DFT results

crystal	system	theory	remark	net s spin on the atom (in its PAW sphere) [electrons]	net p spin on the atom (in its PAW sphere) [electrons]
InGaZnO4 (amorphous)	O atom (neighbours Ga at 1.88 Å (which has 4 O), Zn at 1.99 Å (4 O), Zn at 2.00 Å (4 O), Zn at 2.05 Å (4 O); 2.63 Å from the defect) at interstitial H (charge 0; as H on metal; nearest metals Zn at 1.7 Å, In at 2.2 Å, Ga at 2.7 Å, Ga at 3.1 Å and Ga at 3.2 Å)	HSE06 on r2SCAN geometries	a learned potential made the glass; the structure isn't a minimum in HSE06; this form is never the stable one in HSE06	0.002	0.063